Simulation summary

Mo(110), with half a layer of O in threefold hollows (2×1), surface Mo atom (bonded to O and 10 Mo, and to O of the adsorbate; 1.1 Å below the adsorbate-free surface's top heavy atom) beside the adsorbed product of the step MeOH → OMe* + H* (MeOH dissociates at a bond to H), coverage 0.89 per nm² / r2SCAN ΔSCF on r2SCAN+rVV10 geometries (remark: the product may have lower forms) / Mo 3d5/2 binding energy (referenced to the Fermi level, calibrated to one measured line) 228.24 eV / Mo 3d5/2 chemical shift referenced to the substrate's own Mo 3d5/2 line 0.35 eV / initial-state term of ΔEB(Mo 3d5/2) relative to the substrate line 0.44 eV / core-hole screening contribution to the Mo 3d5/2 BE shift relative to the substrate signal -0.09 eV